Calculations on a rhombohedral HgIn(01$\bar{1}$2)/rhombohedral Ga$_2$O$_3$(01$\bar{1}$2) junction with r²SCAN+rVV10 (remark: this method failed a lab check: work of separation) yield an interfacial work of separation of 0.82 J m-2.